Simulation summary

Calculations on an O atom (neighbours Ga at 1.88 Å (which has 5 O), Zn at 1.97 Å (4 O), Zn at 1.98 Å (3 O), Zn at 1.98 Å (3 O); 2.61 Å from the defect) at an O vacancy (charge 0; the missing O was bonded to 1 Ga and 2 Zn; nearest metals Ga at 1.5 Å, Zn at 1.5 Å, Zn at 2.1 Å, Ga at 3.2 Å and Zn at 3.4 Å) in amorphous gallium-zinc oxide (1:2 Ga:Zn) (1 eV broadening applied, energy calibrant: measured ZnO peak) with r2SCAN with a full core hole (remark: such values missed their lab check; a learned potential made the glass) yield a photon energy at which the O K-edge absorption cross section first reaches 0.25 Mb of 532.03 eV, a centre of gravity of the oxygen K-edge X-ray absorption spectrum over 528–548 eV of 538.81 eV and an O K-edge absorption peak energy (single peak) of 537.2 eV.
Calculations on an O atom (of a hydroxyl; neighbours Ga at 1.89 Å (which has 4 O), Ga at 1.92 Å (4 O); H at 0.972 Å; 0.97 Å from the defect) at interstitial H (charge +1; as a hydroxyl; nearest metals Ga at 2.4 Å, Ga at 2.5 Å, Ga at 2.9 Å, Ga at 3.1 Å and Zn at 3.3 Å) in amorphous Ga-Zn oxide (Ga:Zn = 5:1) (1 eV broadening, energy scale calibrated to ZnO's measured peak) with r2SCAN with a full core hole (remark: such values missed their lab check; a learned potential made the glass) yield a photon energy at which the O K-edge absorption cross section first reaches 0.25 Mb of 534.61 eV, a centre of gravity of the oxygen K-edge X-ray absorption spectrum over 528–548 eV of 539.66 eV, an energy position of peak 1 of 3 in the O K-edge X-ray absorption near-edge structure of 536.5 eV, a position of the 2nd of 3 oxygen K-edge absorption peaks of 538.9 eV and an E_peak (O K-edge absorption, peak 3 of 3) of 545.9 eV.